DFT results

Q: What does AM05 give for Zr2Ti4MoN7 (100) [C2/m, No. 12] (9.6 Å thick)?
A: The electronic density of states near the Fermi level (within about 0.2 eV) is 0.477 states/eV per atom.